Calculated properties

According to DFT (PBE), Ga₅P₄As (R3m, no. 160) has a frequency of the lowest Γ-point optical mode (negative values denote imaginary frequencies) of 51.16 cm^-1.

At the HSE06@PBE level, the point defect Zrᵢ[0] in ZrGeO₄ (zirconium orthogermanate) (P4/nbm, no. 125) (simulation box of 24 atoms) shows a theoretical largest energy gap near the Fermi level of 2.711 eV and a theoretical ε(lowest unoccupied) − ε(highest occupied) of 1.486 eV.